{"formula": "orthorhombic Ga5P2As2Sb(100) surface", "sg": "Imm2", "case": "8.0 Å thin film", "xc": "DFT (r2SCAN)", "theoretical smallest direct gap [eV]": 1.018}
{"formula": "orthorhombic TiO2(010) surface", "sg": "Pnma", "case": "5.6 Å thin film", "xc": "DFT-PBEsol", "theoretical band gap [eV]": 3.48, "experiment": "bulk TiO2 (phase not stated): band gap 3.0 eV (bulk)"}
{"formula": "tetragonal PbSrGe2O6", "sg": "P4/mmm", "case": "v_O^0 defect (site 1 of 2), 30-atom simulation cell, with respect to the elemental phases", "xc": "vdW-DF-cx", "remark": "doubtful: it includes the strain energy of another functional's geometry", "formation energy [eV]": 3.79}
{"formula": "tetragonal ZrHfO4(110) surface", "sg": "I4_1/a", "case": "7.1 Å thin film", "xc": "MACE-MPA-0 (machine-learned potential)", "surface energy [J/m2]": 0.89}
{"formula": "tetragonal AlGa2N3", "sg": "I-4m2", "case": "v_N^0 defect (next to 4 Ga), 30 atoms/cell", "xc": "revPBE+D3(BJ)", "net spin moment of the cell [μB]": 0.994, "largest spin moment on one atom [μB]": 0.171}
{"formula": "rhombohedral PdCaBr6", "sg": "R-3", "case": "Ag_Pd defect, 1 in every 4 substituted", "xc": "hybrid DFT (HSE06)", "theoretical widest gap near the Fermi level [eV]": 0.545, "theoretical gap between filled and empty levels [eV]": 0.260, "net spin moment of the cell [μB]": 1, "largest spin moment on one atom [μB]": 0.175}
{"formula": "TaZrN", "sg": "P4/nmm", "case": "(100) surface, 7.7 Å film", "xc": "DFT-PBEsol", "density of states within about 0.2 eV of the Fermi level [states/eV per atom]": 0.838}
{"formula": "cubic SnSi", "sg": "F-43m", "xc": "GFN1-xTB (tight binding)", "bulk modulus [GPa]": 64}
{"formula": "orthorhombic Sr2Ge(010) surface", "sg": "Pnma", "case": "7.7 Å thin film", "xc": "revPBE+D3", "remark": "doubtful: it includes the strain energy of another functional's geometry", "surface energy [J/m2]": 0.88}
{"formula": "rhombohedral Au3K3Sb2", "sg": "R-3m", "xc": "HSE06@PBE", "theoretical band gap [eV]": 1.50}
{"formula": "rhombohedral PdIr(11-20) surface", "sg": "R-3m", "case": "9.5 Å thin film", "xc": "DFT-PBEsol", "work function [eV]": 5.02}
{"formula": "orthorhombic Pt2Ni2FeY", "sg": "Amm2", "xc": "SevenNet-0 (machine-learned potential)", "formation energy [eV/atom]": -0.49}